DFT results

amorphous InGaZnO4, In atom (bonded to 5 O; 2.95 Å from the defect) at an O vacancy holding two H (charge 0; as one H on metal and a hydroxyl; the missing O was bonded to 3 In; nearest metals In at 2.0 Å, In at 2.1 Å, In at 2.3 Å, Zn at 3.0 Å and Zn at 3.2 Å)
functional: r2SCAN
remark: not checked against measurements; a learned potential made the glass; it may ionize in a larger cell; includes a lasting rearrangement of the glass; with the core hole its sign may differ
In 1s binding energy shift without final-state effects, relative to the In average in the defect-free film: -0.01 eV
In 1s binding energy shift in the initial-state approximation, relative to the same atom without the defect: 0.17 eV